First-principles data

rearranged form of amorphous HfO2 with F, then modified (added HF: 3.3 per nm²), recoil ejection of OH from the surface, kick along the outward normal to the group OH as a whole, which has 3 O-Hf bonds to the surface and whose O lies 3.07 Å below the highest atom, 1.19 nm² cell at 0 K, one trajectory after a recoil of 8.114 eV / r²SCAN molecular dynamics (remark: a learned potential made the glass) / restoring force on OH at 5.74 fs: 3.55 eV/Å / restoring force on OH at 12.19 fs: 4.25 eV/Å / restoring force on OH at 18.68 fs: 3.45 eV/Å / restoring force on OH at 29.12 fs: 2.28 eV/Å / restoring force on OH at 42.58 fs: 0.73 eV/Å / restoring force on OH at 58.92 fs: 0.48 eV/Å
InGaZnO4 (amorphous, OH coverage 6.9 nm⁻²), reaction O-H* + Sn(OMe)4 → O-Sn(OMe)3* + MeOH (first ligand exchange), 1.16 nm² cell / r²SCAN+rVV10 (remark: one patch of a glass that a learned potential made) / post-reaction bond distance R(Sn-O) of the newly formed bond: 1.96 Å
Co (Fm-3m), Ti-O pair (Ti on Co's site and interstitial O), 108-site supercell, 1.89 Å apart, sharing 4 host neighbours, O beside 5 Co / RPBE on rescaled r²SCAN geometries (remark: not checked against measurements) / binding energy (positive for attraction): 0.813 eV
gaseous Hf(SiH3)(NMe2)3, name: tris(dimethylamido)(silyl)hafnium / ωB97M-V//ωB97X-D3(BJ) (remark: the ion is at best metastable) / Hf 5d character of the excess-electron orbital in the relaxed anion: 70 % / H 1s character of the excess-electron orbital in the relaxed anion: 9 % / proportion of the additional electron's orbital in the relaxed negative ion not described by the free atoms' occupied shells: 10 % / r.m.s. radius of the attached electron's orbital in the geometry-optimised anion: 2.0 Å